Computed values

* PbKCsO3 (space group #11): LDA (remark: doubtful: it includes the strain energy of another functional's geometry) energy of mixing from Cs2PbO3 and K2PbO3 in the Cmcm structure -22.29 meV/atom